Computed values

| crystal | symmetry | functional | formation energy [eV/atom] | experiment |
|---|---|---|---|---|
| GaIrCe | P-62m | r2SCAN meta-GGA | -0.9 | - |
| BPH2F6 | P21/m | r2SCAN+D4 | -2.2 | - |
| SrLi2Na2P2 | R-3m | r2SCAN meta-GGA | -0.8 | - |
| Cu2BaP4 | Fddd | r2SCAN+rVV10 | -0.6 | - |
| In2Na | F-43m | r2SCAN meta-GGA | -0.1 | - |
| CrO3 | Ama2 | r2SCAN meta-GGA | -1.6 | formation enthalpy -585.8 kJ/mol, or -1.518 eV/atom (298 K) |
| Zr7Ta3N5 | P4mm | r2SCAN meta-GGA | -1.3 | - |
| Sn2Ir | Fm-3m | GGA-PBE | -0.3 | - |
| Co3UC | Pm-3m | r2SCAN meta-GGA | 0.1 | - |
| yttrium nickel borocarbide | I4/mmm | r2SCAN meta-GGA | -0.6 | - |
| ZnMg2N2 | Pnnm | HSE06 hybrid DFT | -0.3 | - |
| AlNi2Si | Fm-3m | GGA-PBE | -0.5 | - |
| EuNbO2N | Pmc21 | r2SCAN meta-GGA | -2.6 | - |
| OsK2I6 | P21/c | GGA-PBE | -0.6 | - |
| BiTl5Na2 | I4/mmm | r2SCAN meta-GGA | -0.1 | - |
| SrNiC2N2 | R-3m | r2SCAN meta-GGA | -0.3 | - |